| Formula | Space group | System | Functional | Remark | PZC (RPBE) [V] | Double-layer capacitance (RPBE) [μF/cm²] |
|---|---|---|---|---|---|---|
| Co8Ge | No. 139 | face: (1 1 0) | RPBE | on (110) | -0.45 | 19.6 |
| vulcanite CuTe | Pmmn | - | RPBE | on (001) | -0.16 | 13.5 |
| Ir3Sb2Te9 | No. 63 | - | RPBE | on (010) | -0.71 | 14.6 |
| Al4Co3In2Ru3 | No. 123 | - | RPBE | on (001) | -0.79 | 18.4 |
| Pt7Te13 | No. 143 | - | RPBE | on (0001) | -0.41 | 13.7 |
| BaN6Ni30 | No. 65 | - | RPBE | on (001) | -1.90 | 10.2 |
| Hg3Ir3Pt2Te6 | No. 63 | - | RPBE | on (001) | -0.12 | 15.1 |
| Pd15S2 | No. 148 | - | RPBE | on (20−25) | 0.18 | 14.9 |
| CsPd9Te4 | No. 140 | - | RPBE | on (001) | -1.07 | 11.9 |
| MnCo | P4/nmm | - | RPBE | on (001) | -1.43 | 20.0 |
| δ-Pd2Al3 | P-3m1 | - | RPBE | on (01−11) | -0.61 | 34.1 |
| AsSn2Te | No. 166 | - | RPBE | on (0001) | -0.04 | 13.6 |
| CuAu-I-type platinum manganese | - | - | RPBE | on (101) | -0.05 | 18.9 |
| BaPt5 | No. 191 | - | RPBE | on (30−31) | -0.95 | 14.5 |
| Bi15Mg8PbTe32 | No. 8 | - | RPBE | on (001) | 0.37 | 11.4 |
| Au2Ir3Te9 | No. 63 | - | RPBE | on (001) | 0.14 | 14.0 |
| PdAg4Au7 | P2/m | - | RPBE | on (001) | -0.13 | 14.6 |
| Bi5Er8Pb3Te24 | No. 8 | - | RPBE | on (001) | 1.17 | 11.7 |